EtI adsorbed on hydroxylated monoclinic HfO2(-111), with 2.3 terminal OH and 2.3 bridging OH per nm² (coverage 0.76 per nm², intact) was studied in HSE06-D3//r2SCAN+rVV10 (remark: not checked against measurements), where its adsorbate binding energy Eb (more negative = stronger binding) equals -0.97 eV.
SiHCl3 adsorbed on Si-terminated NbSi2(10-12) was studied in rev-vdW-DF2 (remark: this method missed its lab check; some starts fell apart, so it may be short-lived), where its adsorption energy ΔE_ads (exothermic negative) equals -0.40 eV and its formation energy w.r.t. HCl(g) + SiH4(g) + H2(g) equals -2.82 eV.